Simulation summary

1. Nb3Te (space group #223): r2SCAN mean atomic volume 18 Å³/atom
2. BeOsTh (space group #129): r²SCAN+rVV10 mean atomic volume 18 Å³/atom
3. Ba2TaNb4O9 (space group P4/mmm): r2SCAN mean atomic volume 13 Å³/atom
4. KMn2AsSe (space group I4mm): r²SCAN+rVV10 mean atomic volume 24 Å³/atom
5. MgCaLi (space group #74): PBEsol mean atomic volume 27 Å³/atom
6. ordered WBSe2.5S0.5 (space group #156): rev-vdW-DF2 mean atomic volume 18 Å³/atom
7. Tl2La (space group #191): r2SCAN mean atomic volume 30 Å³/atom
8. BiSbO3 (space group Cc): r²SCAN+rVV10 mean atomic volume 17 Å³/atom
9. InZn4Ag4Pd (space group #99): r2SCAN mean atomic volume 16 Å³/atom
10. quaternary Heusler SnNiCoMn (space group #216): r2SCAN mean atomic volume 14 Å³/atom
11. P3-sodium cobalt oxide: r²SCAN+U mean atomic volume 9 Å³/atom
12. CaWAs2 (space group P63/mmc): r2SCAN mean atomic volume 20 Å³/atom